First-principles data

1. layered hexagonal Ga<sub>0.75</sub>Sc<sub>0.25</sub>N alloyed with La (2.08% of the cation sublattice), flat layers imposed, zero stress, one Ga<sub>35</sub>Sc<sub>12</sub>LaN<sub>48</sub> special quasirandom structure (SQS): r2SCAN+rVV10 CN_eff(Ga) 3.9, mean bond length around Ga 1.989 Å, CN_eff(Sc) 4.6, mean bond length around Sc 2.119 Å, CN_eff(La) 4.7, mean bond length around La 2.329 Å
2. rock-salt Ga<sub>0.75</sub>Sc<sub>0.25</sub>N doped with 16.7 at.% Lu (cation basis), zero stress, one Ga<sub>28</sub>Sc<sub>12</sub>Lu<sub>8</sub>N<sub>48</sub> special quasirandom structure (SQS): r2SCAN+rVV10 CN_eff(Ga) 5.6, mean bond length around Ga 2.139 Å, CN_eff(Sc) 5.9, mean bond length around Sc 2.215 Å, CN_eff(Lu) 5.9, mean bond length around Lu 2.269 Å
3. P21/c Hf<sub>0.5</sub>Zr<sub>0.5</sub>O<sub>2</sub> with 6.25% of the cations replaced by Ga, charge-balanced by O vacancies at 1.56% site concentration, epitaxial constraint: polar phase (001), biaxial strain -3%, orientation of lowest energy for this phase, 1 SQS, Hf<sub>15</sub>Zr<sub>15</sub>Ga<sub>2</sub>O<sub>63</sub>: r2SCAN+rVV10 CN_eff(Ga) 5.3, mean bond length around Ga 1.973 Å, CN_eff(Hf) 6.5, mean bond length around Hf 2.100 Å, CN_eff(Zr) 6.4, mean bond length around Zr 2.106 Å
4. rock salt Ga0.75Sc0.25N with Al on 16.7% of the cation sites, stress-free, one quasi-random Ga28Sc12Al8N48 cell: r2SCAN+rVV10 CN_eff(Ga) 5.9, mean bond length around Ga 2.118 Å, CN_eff(Sc) 6.0, mean bond length around Sc 2.183 Å, CN_eff(Al) 5.9, mean bond length around Al 2.076 Å
5. layered hexagonal GaN alloyed with Lu (4.17% of the cation sublattice), flat layers imposed, zero stress, one Ga<sub>46</sub>Lu<sub>2</sub>N<sub>48</sub> special quasirandom structure (SQS): r2SCAN+rVV10 CN_eff(Ga) 3.5, mean bond length around Ga 1.943 Å, CN_eff(Lu) 4.5, mean bond length around Lu 2.168 Å, CN_eff(N) 3.5, mean bond length around N 1.949 Å
6. zinc and silicon co-doped GaN, hexagonal BN-like polymorph with planarity enforced, 16.7% and 16.7% of cation sites respectively, zero stress, one Ga<sub>32</sub>Zn<sub>8</sub>Si<sub>8</sub>N<sub>48</sub> special quasirandom structure (SQS): r2SCAN+rVV10 CN_eff(Ga) 3.6, mean bond length around Ga 1.938 Å, CN_eff(Zn) 3.6, mean bond length around Zn 2.009 Å, CN_eff(Si) 3.8, mean bond length around Si 1.798 Å
7. wurtzite GaN with Ca on 16.7% of the cation sites and Ti on 16.7% of the cation sites, (0001) film at 0% biaxial strain, one quasi-random Ga32Ca8Ti8N48 cell: r2SCAN+rVV10 CN_eff(Ga) 3.9, mean bond length around Ga 1.955 Å, CN_eff(Ca) 4.0, mean bond length around Ca 2.278 Å, CN_eff(Ti) 3.9, mean bond length around Ti 1.926 Å
8. sphalerite-type GaN with Zn and Si occupying 4.17% and 4.17% of the cation sublattice, respectively, zero stress, one Ga<sub>44</sub>Zn<sub>2</sub>Si<sub>2</sub>N<sub>48</sub> special quasirandom structure (SQS): r2SCAN+rVV10 CN_eff(Ga) 4.0, mean bond length around Ga 1.942 Å, CN_eff(Si) 4.0, mean bond length around Si 1.774 Å, CN_eff(Zn) 4.0, mean bond length around Zn 2.009 Å
9. layered hexagonal Ga<sub>0.75</sub>Sc<sub>0.25</sub>N alloyed with B (16.7% of the cation sublattice), flat layers imposed, zero stress, one Ga<sub>28</sub>Sc<sub>12</sub>B<sub>8</sub>N<sub>48</sub> special quasirandom structure (SQS): r2SCAN+rVV10 CN_eff(Ga) 3.5, mean bond length around Ga 1.935 Å, CN_eff(B) 2.7, mean bond length around B 1.468 Å, CN_eff(Sc) 4.1, mean bond length around Sc 2.092 Å
10. calcium and titanium co-doped GaN, hexagonal BN-like polymorph with planarity enforced, 25% and 25% of cation sites respectively, zero stress, one Ga<sub>24</sub>Ca<sub>12</sub>Ti<sub>12</sub>N<sub>48</sub> special quasirandom structure (SQS): r2SCAN+rVV10 CN_eff(Ga) 3.9, mean bond length around Ga 1.995 Å, CN_eff(Ca) 4.8, mean bond length around Ca 2.310 Å, CN_eff(Ti) 4.1, mean bond length around Ti 1.973 Å
11. zinc blende GaN with Li on 4.17% of the cation sites and Zr on 8.33% of the cation sites, stress-free, one quasi-random Ga42Zr4Li2N48 cell: r2SCAN+rVV10 CN_eff(Ga) 3.9, mean bond length around Ga 1.948 Å, CN_eff(Li) 3.9, mean bond length around Li 2.044 Å, CN_eff(Zr) 4.0, mean bond length around Zr 2.055 Å
12. GaN (wurtzite), Mg content 33.3% and Ta content 16.7% of cation sites, zero stress, one Ga<sub>24</sub>Mg<sub>16</sub>Ta<sub>8</sub>N<sub>48</sub> special quasirandom structure (SQS): r2SCAN+rVV10 CN_eff(Ga) 3.8, mean bond length around Ga 1.951 Å, CN_eff(Ta) 3.9, mean bond length around Ta 1.948 Å, CN_eff(Mg) 3.9, mean bond length around Mg 2.054 Å